Computed values

## 2H-BP drift region with a thickness of 20 µm and a doping level of 2 × 10¹⁵ cm⁻³
VASP (mBJ) results
remark: an upper limit
log10 of the tunnelling current at breakdown: -20 A/cm²